zinc mercury indium fluoride (ZnHgIn$_2$F$_{10}$) [No. 2] by PET-MAD-S 1.6 (machine-learned potential) (remark: doubtful: the cell and its end members may not have kept one structure) → enthalpy of mixing ΔH$_{mix}$ from the C2/c end members ZnInF$_5$ and HgInF$_5$ 27.30 meV/atom